Calculated properties

DFT-HSE06 gives a substitutional Zr impurity at the Al site complexed with a substitutional F impurity at the O site in alpha-Al2O3 (charge +1, spin 1/2, about C1 symmetry, nucleus: F with 2 Al at 1.79 to 1.98 Å and 1 Zr at 2.12 Å, part of the defect, 2.12 Å from the atom with the most spin) (remark: in a test radical the isotropic part was over 25% off the all-electron value) a ¹⁹F hyperfine A-tensor eigenvalue with the smallest absolute value of 91.1 MHz, an intermediate-magnitude principal value of the ¹⁹F hyperfine tensor of 92.3 MHz, a principal fluorine-19 hyperfine coupling of greatest magnitude of 264 MHz and a core contribution to the ¹⁹F Fermi-contact hyperfine coupling of -31.0 MHz.